Computed values

HISS predicts that MnPt5 (#65) ((010) biaxial strain, ε = +2%) has a calculated VBM–CBM gap of 0.00 eV.

PBEsol gives Fe4HfSi3 (#123) ((001) biaxial strain, ε = -1%) (remark: doubtful: the average over energy may be far from the value at the Fermi level itself, and can even change the other way) a density of states within about 0.2 eV of the Fermi energy of 0.340 states/eV per atom.

r2SCAN gives Hg2CdZnTe4 (I-4) a volume of 33.5 Å^3/atom.

HSE06 gives RhAg2CuAl4 (#156) (remark: without LO-TO splitting) an ω_max(Γ) of 353 cm⁻¹.

EAM (force field) gives Ti2WPt (#225) an isotropic aggregate V_P of 4.908 km s⁻¹, a speed of sound (shear waves, polycrystal) of 2.231 km s⁻¹ and a θ_D from the mean sound velocity of 292.3 K.

AK13 gives Sb2Sc2Se3STe2 (Cm) a calculated VBM–CBM gap of 1.29 eV.

HLE17 predicts that PbZn4SeTe4 (I4/mmm) has a density of states within about 0.2 eV of the Fermi energy of 0.368 states/eV per atom.

TASK gives CsLiS (#166) (remark: doubtful) a harmonic mean of the directional hole effective masses of 3.159 m0.